First-principles data

Within r2SCAN+SOC, C₃NbTi₂(101̄0) (#164) (10.7 Å thick film) is found to have a vacuum work function of 4.05 eV.
Cu₂MoTi₃ (#123) was studied in GGA-PBEsol (remark: doubtful: a reported test of magnetic order or of stability may not show what is said of it), where its Voigt–Reuss–Hill shear modulus equals 43.77 GPa and its VRH-averaged elastic modulus E equals 119.8 GPa.
C₇NTa₄Ti₄ (#121) (middle pair) was studied in HSE, where its density of states within about 0.4 eV of the Fermi energy equals 0.241 states/eV per atom.
Arsenic substituting for phosphorus in P₄SiSnZn₂ (#82) (on 1 of 16 sublattice sites) was studied in MN15, where its calculated largest gap near EF equals 3.265 eV and its calculated highest occupied to lowest unoccupied eigenvalue gap equals 3.265 eV.
Within HSE, Mn6Al11Tl (P-1) (far pair) (remark: not the ground state) is found to have a density of states within about 0.4 eV of the Fermi energy of 0.402 states/eV per atom, a spin polarization P close to the Fermi level of -23.73 %, a M_tot per cell of 38.02 Bohr magnetons and a largest atomic spin magnetic moment of 3.724 Bohr magnetons.
Within GGA-PBEsol, Al₅RuW₂ (#123) is found to have a density of states within about 0.4 eV of the Fermi energy of 0.589 states/eV per atom.
A sheet of Sn3Se4 was studied in r²SCAN, where its lattice parameter a equals 4.045 Å and its distance between the outermost atomic planes equals 10.26 Å.
AlMoNbTi(110) (#99) (9.2 Å thick film) was studied in r²SCAN, where its surface energy per unit area equals 2.29 J/m².
A neutral aluminum-site vacancy (next to 2 Al and 8 Mg) in Al₃BaMg₉ (#2) (26 atoms per supercell) was studied in r2SCAN+SOC, where its density of states within about 0.4 eV of the Fermi energy equals 0.389 states/eV per atom.
Within HSE, the (001) surface of Ba2Ag2S2Se (C2/m) (17.8 Å film) is found to have a surface energy per unit area of 0.27 J/m².
Pt₅W(101̄0) (#155) (6.9 Å thick film) was studied in GGA-PBEsol, where its density of states within about 0.2 eV of the Fermi energy equals 0.964 states/eV per atom.
Within SevenNet-l3i5 (machine-learned potential), Pd₂TiZr (#123) is found to have a lowest q = 0 optical phonon frequency ν_opt (minus sign if imaginary) of 68.46 cm^-1.
Within HSE, Li substituting for Cd in Cd2GeAs4 (Pnma) (1 in 8) (remark: doubtful: the k-points may have missed a band edge, or a crossing of bands) is found to have a calculated largest gap near EF of 0.697 eV.
Al₂GaInS₂SeTe (#6) was studied in GGA-PBEsol (remark: doubtful: the cell and its end members may not have kept one structure), where its mixing energy relative to In₃GaTeSeS₂ and Al₃GaTeSeS₂ in the Pm structure equals 6.566 meV atom⁻¹.
A neutral Cl vacancy in Li2HOCl (P4mm) (40-atom cell) was studied in r2SCAN+D3(BJ), where its M_tot per cell equals 1 Bohr magnetons and its largest atomic spin magnetic moment equals 0.017 Bohr magnetons.
Within r2SCAN+rVV10, sodium substituting for niobium (site 1 of 2) in NbS₃-I (#2) (on 1 of 8 sublattice sites) is found to have a substitutional energy of 2.20 eV.
Pb₄S₂SeTe(100) (#12) (21.1 Å thick film) was studied in LDA, where its calculated band gap equals 0.62 eV.
Within r²SCAN, HfRe₃S₄Te₄ (#160) is found to have a density of states within about 0.4 eV of the Fermi energy of 0.429 states/eV per atom.
A (110) film of Ti6C5 (about 9 Å thick) was studied in HSE, where its vacuum work function equals 2.59 eV.
ClLi(110) (#136) (11.6 Å thick film) was studied in MACE-MPA-0 (machine-learned potential), where its surface energy per unit area equals 0.60 J/m².
Within PBEsol+D3(BJ), In₄Mg₄Sn(001) (#139) (4.4 Å thick film) is found to have a density of states within about 0.2 eV of the Fermi energy of 0.511 states/eV per atom.
BrClCs₂F₄Pt (#107) was studied in N12, where its average electron effective mass equals 0.93 m_0.
CsH₄PdRb (#119) was studied in SevenNet-l3i5 (machine-learned potential), where its Voigt–Reuss–Hill shear modulus equals 4.31 GPa, its VRH-averaged elastic modulus E equals 11.42 GPa, its maximum phonon frequency at Γ (simulation cell) equals 1891 cm^-1, its mixing energy relative to Rb₂PdH₄ and Cs₂PdH₄ in the I4/mmm structure equals 5.978 meV atom⁻¹, its Poisson's ratio (Hill) equals 0.325 and its aggregate compressional wave velocity VP equals 2.281 km/s.
Within r2SCAN+SOC, the (11-20) surface of Ag2PdSn (P-6m2) (6.0 Å film) (remark: doubtful: it includes the strain energy of another functional's geometry) is found to have a surface energy per unit area of 0.67 J/m².
MgPb₃S₈Sn₃Zn (#8) was studied in LDA (remark: doubtful: it includes the strain energy of another functional's geometry), where its ΔEf equals -0.78 eV/atom.
CoMn₃Si₂V₂(112̄0) (#160) (9.9 Å thick film) was studied in r2SCAN+rVV10 (remark: doubtful), where its vacuum work function equals 4.87 eV.
Within r²SCAN, silicon substituting for gallium in L21 Co₂CrGa (on 1 of 8 sublattice sites) is found to have a lattice parameter a of 5.662 Å, a mean distance between the dopant and its 8 nearest neighbours of 2.393 Å and a per-atom volume change ΔV/V0 of -0.611 %.
KCN6O2 (P-1) was studied in r²SCAN, where its ΔEf equals -0.01 eV/atom.
The (101) surface of LaAgOSe (P4/nmm) (11.2 Å film) was studied in HSE, where its calculated band gap equals 1.94 eV.
Within revTPSS, a neutral aluminum-site vacancy (site 2 of 2) in Al₂GaIn₃P₆ (#6) (24 atoms per supercell) (remark: doubtful: the moment doesn't fit the electron count, so bands are partly filled on this k-mesh) is found to have a M_tot per cell of 1.207 Bohr magnetons and a largest atomic spin magnetic moment of 0.268 Bohr magnetons.
Copper substituting for platinum (site 2 of 2) in MgPt₄ScSi₂ (#38) (on 1 of 12 sublattice sites) was studied in r2SCAN+SOC (remark: doubtful: it includes the strain energy of another functional's geometry), where its substitutional energy equals 1.12 eV.
Within r2SCAN+D3(BJ)-ATM, Ag₂GeS₄Sb(110) (#31) (10.3 Å thick film) is found to have an ionization energy of 5.09 eV.